{"compound": "aqueous wet-etch step in which H₃PO₄ breaks the Si-Cl bond of Si(SiH₃)₃-Cl (a cluster model for silicon previously etched with a halogen)", "system": "3 further explicit waters, etchant at 1 mol/L, associative path", "method": "r2SCAN-D4/SMD//B3LYP-D4", "remark": "this method missed its lab check", "reactant-complex free energy at 25 °C, referenced to the free reactants [kJ mol⁻¹]": 30.0, "Gibbs free energy of the first transition state (Si-O bond formation) relative to the separated reactants at 25 °C [kJ mol⁻¹]": 32.2, "free energy ΔG of the reaction intermediate referenced to infinitely separated reactants (adduct, 25 °C) [kJ mol⁻¹]": 21.0, "Gibbs free energy of the product complex relative to the separated reactants at 25 °C [kJ mol⁻¹]": 10.7}
{"compound": "polar o-phase (Pca21) HfO₂ (010) film with 4 layers of metal ions and vacuum on both sides", "system": "polar axis c, with 2 H2O taken up on each face per 26 Å² cell", "method": "one-shot HSE06 on r2SCAN+rVV10 orbitals and geometries", "remark": "this method missed its lab check; sensitive to the arrangement of H; the k-mesh can miss a band edge", "IE from the bulk valence band edge (two-face mean) [eV]": 8.01}
{"compound": "Ru(0001), with a quarter layer of O in hcp hollows (2×2)", "system": "S atom (in SH; bonded to H, and to 3 Ru of the surface) of the adsorbed product of the step H2S → SH* + H* (H2S dissociates at a bond to H), coverage 0.99 per nm²", "method": "r2SCAN on r2SCAN+rVV10 geometries", "remark": "the product may have lower forms", "Bader charge on S in the ground state [e]": -0.27, "final-state partial charge on S from Bader analysis, including the charge of the core hole [e]": -0.31, "Bader electrons gained by the adsorbate upon core-hole creation (overestimates the charge transfer)": 0.82}
{"compound": "Ta2C", "space_group": "P-3m1", "system": "Ag on Ta's site", "method": "RPBE on r2SCAN geometries", "remark": "not checked against measurements", "Ag impurity formation energy, referenced to bulk Ag and bulk Ta [eV]": 3.88}
{"compound": "c-BN", "system": "F on the N site, charge +2, no free-carrier scattering, 1e20 defects/cm³", "method": "PBEsol (partly with r2SCAN force constants) + T-matrix and Boltzmann transport", "remark": "the same calculation in r2SCAN missed its lab check on dopants that give free carriers; the defect's scattering is probably a little low", "LTC at 300 K with a 20 nm boundary MFP [W/(m·K)]": 58.7, "LTC at 300 K with a 100 nm boundary MFP [W/(m·K)]": 149, "LTC at 300 K with a 1000 nm boundary MFP [W/(m·K)]": 281}
{"compound": "methylated amorphous SiO₂ with 2.8 Si-CH₃/nm² and 1.4 OH/nm² (model of SiOCH)", "system": "reaction O-H* + Al(iBu)3 → O-Al(iBu)2* + isobutane (Al(iBu)3 = triisobutylaluminium), 1.45 nm² cell", "method": "r2SCAN+rVV10", "remark": "one patch of a glass that a learned potential made; the slab may have a lower form", "dTS(H–C) of the bond formed in the reaction [angstrom]": 1.60, "dTS(Al–O) of the bond formed in the reaction [angstrom]": 1.91, "dTS(O–H) of the bond cleaved in the reaction [angstrom]": 1.11, "dTS(Al–C) of the bond cleaved in the reaction [angstrom]": 2.09, "lower limit on the imaginary-mode wavenumber at the TS [cm^-1]": 790, "zero-point energy correction to the transition-state energy relative to the separated reactants [eV]": -0.05}
{"compound": "a shorted capacitor of wurtzite AlN (0001) between Ag(110) electrodes", "system": "8 cation planes thick, fcc Ag strained to fit the film, abrupt single-domain model", "method": "r2SCAN+rVV10", "remark": "not checked against measurements", "principal strain ε_min of the electrode constrained to the film lattice (negative if compressive) [%]": -7.0, "max. principal electrode strain for lattice matching to the film (tensile > 0) [%]": -5.1}
{"compound": "gaseous MnBr(CO)2", "system": "name: bromodicarbonylmanganese", "method": "ωB97M-V//ωB97X-D3(BJ)", "remark": "not checked against measurements; a ground state's spin is unsure; spin-contaminated", "electron affinity E(optimized neutral) − E(optimized anion) [eV]": 1.62, "vertical detachment energy (VDE) of the anion [eV]": 2.16}
{"compound": "PF₃/PtSi(011), Si-terminated (axes b < a < c)", "system": "1.58 nm² cell", "method": "r2SCAN+rVV10//rev-vdW-DF2", "remark": "not checked against measurements; lies above a mixture of thinner and denser layers in rev-vdW-DF2", "average E_ads at 1.3 adsorbates/nm², negative for exothermic adsorption [eV]": -0.69, "average E_ads at 1.9 adsorbates/nm², negative for exothermic adsorption [eV]": -0.69, "average E_ads at 2.5 adsorbates/nm², negative for exothermic adsorption [eV]": -0.78, "average E_ads at 3.2 adsorbates/nm², negative for exothermic adsorption [eV]": -0.78, "average E_ads at 3.8 adsorbates/nm², negative for exothermic adsorption [eV]": -0.83, "average E_ads at 4.4 adsorbates/nm², negative for exothermic adsorption [eV]": -0.78}
{"compound": "cubic GaAs", "system": "Ir interstitial defect, net spin 1 μB at charge +2 and 2 μB at charge +1", "method": "DFT-HSE06", "remark": "the spin is unsure; such barriers missed their lab check, and real ones can be far lower", "classical electron-capture energy barrier from the crossing of the configuration-coordinate curves, initial charge +2 [eV]": 2.49, "Marcus barrier height for hole trapping at the defect with charge +1 [eV]": 0.01}
{"compound": "the aqueous cleavage of the Si-O bond of Si(OH)3-OSiH3 (a cluster model of SiO2) by HF with HCl", "system": "3 further explicit waters, etchant at 1 mol/L, its parts already together, associative path", "method": "r2SCAN-D4/SMD//B3LYP-D4", "remark": "this method missed its lab check", "reactant-complex free energy at 25 °C, referenced to the free reactants [kJ mol⁻¹]": 8.0, "G(TS1) − G(separated reactants) for Si–F bond formation with H transfer at 25 °C [kJ mol⁻¹]": 54.0, "G_rel of the 1st intermediate (adduct, T = 25 °C, referenced to separated reactants) [kJ mol⁻¹]": 30.9, "G_rel of the 2nd TS (H transfer, 25 °C, reference: reactants at infinite separation) [kJ mol⁻¹]": 37.3, "Gibbs free energy of the second intermediate (adduct) relative to the separated reactants at 25 °C [kJ mol⁻¹]": 32.8, "Gibbs free energy of the product complex relative to the separated reactants at 25 °C [kJ mol⁻¹]": 3.8}
{"compound": "an adlayer of atomic H on Al/Ni-terminated NiAl(110)", "system": "0.94 nm² cell", "method": "RPBE//rev-vdW-DF2", "remark": "not checked against measurements", "ΔEf per adsorbate at 1.1 nm^-2 vs. H₂(g), mean [eV]": -0.18, "ΔEf per adsorbate at 4.3 nm^-2 vs. H₂(g), mean [eV]": -0.18, "ΔEf per adsorbate at 6.4 nm^-2 vs. H₂(g), mean [eV]": -0.14, "ΔEf per adsorbate at 8.5 nm^-2 vs. H₂(g), mean [eV]": -0.12, "ΔEf per adsorbate at 10.7 nm^-2 vs. H₂(g), mean [eV]": -0.08, "ΔEf per adsorbate at 12.8 nm^-2 vs. H₂(g), mean [eV]": -0.05}